Simulation summary

With AM05, we obtain for an ultrathin sheet of Hf3S3Se2Te (remark: doubtful) an EA of 4.9 eV.
Calculations on the Ir_W× defect in WIr7 (space group Fm-3m, no. 225) (periodic cell with 32 atoms) with DFT-r2SCAN yield a N(E) within ~0.4 eV of E_F of 0.801 states/eV per atom.
Calculations on the (0001) surface of VCo2Ni (space group R-3m) (17.9 Å film) with DFT-r2SCAN (remark: doubtful) yield a net magnetization of 0.3 μB/atom.
Calculations on the (001) surface of Ca2PN3 (space group Cmce) (5.6 Å film) with DFT-PBEsol yield an EA of 1.9 eV.
Calculations on a neutral C vacancy (next to 3 Nb and 3 Ta) in Ta3Nb2TiC6 (space group P-1) (24-atom cell, from the pure elements) with DFT-PBEsol yield an energy of formation of 0.4 eV.
Calculations on Nb3Si2 (space group P4/mbm, no. 127) with DFT (LDA) yield a N(E) within ~0.4 eV of E_F of 0.593 states/eV per atom.
Calculations on a film, in (11-20) orientation, of Ir2CoAl (~8 Å thick, outermost Al replaced by Cu) with DFT-PBEsol yield a net magnetization of 0.4 μB/atom.
With HSE06+D3(BJ), we obtain for the Zn_Te× defect in zinc telluride (space group P-3m1, no. 164) (zinc-rich, 36 atoms/cell) (remark: doubtful: it includes the strain energy of another functional's geometry) an energy of formation of 3.3 eV.
Calculations on TaV2Si6 (space group C222, no. 21) with DFT-PBEsol yield a N(E) within ~0.4 eV of E_F of 0.411 states/eV per atom.
Calculations on Sr3AlO (space group Pm-3m, no. 221) with r2SCAN+D4 yield a N(E) within ~0.4 eV of E_F of 0.647 states/eV per atom.
With DFT-r2SCAN, we obtain for a Co7Ni2(11-20) slab (space group P-31m, no. 162) (8.5-Å-thick slab) a WF of 4.5 eV.
With DFT-HSE06, we obtain for Zr4ZnIn (space group C2/m, no. 12) (remark: doubtful: it includes the strain energy of another functional's geometry) a ΔE_f of -0.2 eV/atom.